crystal; space group; system; theory; volume [Å³ per atom]
Sn₂MnZr; Pmm2; spins alternating (010) planes; PBEsol; 20